DFT results

Q: What does RS-DDH give for BClBrI [P2₁/m] (external pressure of 1 GPa)?
A: The calculated VBM–CBM gap is 5.6 eV.

Q: What does HISS give for Mg2Sn2P3As [C2] (+1.5% biaxial strain in the (001) plane)?
A: The calculated VBM–CBM gap is 2.3 eV.

Task: estimate the RS-DDH result for LiScAlBiO6 [R3].
Answer: calculated VBM–CBM gap 3.3 eV

Q: What does DFT (LDA) give for Ta3NbHf2C6 [P3m1]?
A: The calculated VBM–CBM gap is 0.0 eV.